First-principles data

NbO4V [C2/c], Ni(V), 1-in-4 replacement / PBE0 (remark: doubtful) / calculated maximum gap around the Fermi energy 1.720 eV
(10-11) C2Ta3 surface [R-3c], t_film = 9.0 Å / MS-B86bl (remark: doubtful: it includes the strain energy of another functional's geometry) / E_surf 3.3 J m⁻²
pyrite-type MgTe2 / HSE06@PBE / calculated band gap E_g 1.8 eV
CaCu2O3 [Pmmn], Ni(Ca), 1-in-8 replacement / PBEsol (remark: doubtful) / spin polarization near the Fermi level -4.26 % / net μ_spin per cell 1.851 Bohr magnetons
AlH6IO4 [C2/c], Hg(Al), 1-in-4 replacement / mTASK / net μ_spin per cell 0.998 Bohr magnetons / highest spin magnetic moment among all atomic sites 0.207 Bohr magnetons
Pd2S3 [Pmmn], ultrathin sheet, 2 ML / HISS / calculated minimum direct band gap 1.811 eV
MgInAlSe4 [I-4], Ge substituting for Al, 1 in 8 / HSE06 (remark: doubtful: it includes the strain energy of another functional's geometry) / substitution energy E_sub 2.9 eV
orthorhombic Cu2S4SiZn, Sb(Zn), 1-in-4 replacement / r2SCAN+D4 / net μ_spin per cell 1 Bohr magnetons / highest spin magnetic moment among all atomic sites 0.314 Bohr magnetons
ilmenite-type ZnTiO3 [R-3], (10-11) surface, 4.2 Å film / HSE06 / conduction band minimum below the vacuum level 2.5 eV
AuInPtSr [R3m], Sn(In), 1-in-8 replacement / r2SCAN (remark: doubtful: the average over energy may be far from the value at the Fermi level itself, and can even change the other way) / mean density of states in a window of roughly ±0.4 eV centred on E_F 0.390 states/eV per atom
O6Pb2TiZr [Pmm2] / HSE06 / calculated maximum gap around the Fermi energy 3.451 eV / calculated HOMO-LUMO gap 3.451 eV
(1 0 0) Ge2HfNi surface [P4/nmm], t_film = 3.8 Å / HISS+SOC (remark: doubtful: it includes the strain energy of another functional's geometry) / E_surf 1.7 J m⁻²
Mo2Se5TeV [Cm] / r2SCAN+D3(BJ) / mean interlayer distance 6.559 Å
pentlandite-type Co8FeS8, neutral Co(S) (5-fold site), 34-atom supercell, referenced to the pure elements / r2SCAN (remark: doubtful) / E_f 4.2 eV
Cd4SSe2Te [I-42m], Br substituting for Se, 1 in 8 / MACE-MPA-0+D3(BJ) (machine-learned potential) / substitution energy E_sub -0.1 eV
hollandite-type Cr4KO8, Fe(Cr), x_Fe = 25% / HSE06 / mean density of states in a window of roughly ±0.4 eV centred on E_F 0.004 states/eV per atom